Calculated properties

[RPBE ΔSCF on r2SCAN+rVV10 geometries] clean (111) surface of rhodium, surface Rh atom (bonded to 9 Rh, and to Br of the adsorbate; level with the adsorbate-free surface's top heavy atom; one of 3 alike) beside reacted HBr (split into Br (on Rh) and H (on Rh)), adsorbed at a surface density of 1.01 × 10¹⁴ per cm² (remark: other products may be lower): core-level Rh 3d5/2 binding energy (from the Fermi level, calibrated to one measured line) = 306.88 eV, core-level Rh 3d5/2 binding-energy shift (relative to the substrate's own line) = -0.34 eV